## La3Cu2Ag (P-3m1)
r2SCAN results
main component Vzz of the EFG tensor at Ag: -1.00 ×10²¹ V/m²
Ag quadrupolar asymmetry parameter ηQ: 0.00